Calculated properties

[r2SCAN on HSE06 geometries] m-HfO2, nearest-neighbor N_i–Ta_Hf pair, charge -3, spin 1/2, about C1 symmetry, nucleus: O with 1 Ta at 2.00 Å and 2 Hf at 2.03 Å, 2.0 Å from the atom with the most spin: quadrupolar coupling constant χ of oxygen-17 = 2.07 MHz, integrated spin magnetization in the atom's Voronoi volume = 0.035 electrons
[PBEsol on HSE06 geometries] HfSiO4 [I41/amd], F on O's site next to interstitial H, charge -1, spin 1/2, about C1 symmetry, nucleus: O with 1 Si at 1.61 Å and 2 Hf at 2.20 Å, 2.2 Å from the atom with the most spin (remark: this charge is never the stable one; the sign means little, as η is near 1): quadrupolar coupling constant χ of oxygen-17 = 2.49 MHz
[r2SCAN on HSE06 geometries] alpha-Al2O3 [R-3c], nearest-neighbor La_Al–Cl_O pair, charge 0, spin 1/2, about C1 symmetry, nucleus: O with 4 Al at 1.86 to 2.09 Å and 1 La at 2.81 Å, 2.81 Å from the atom with the most spin (remark: this charge is never the stable one): quadrupolar coupling constant χ of oxygen-17 = 1.36 MHz, integrated spin magnetization in the atom's Voronoi volume = 0.041 electrons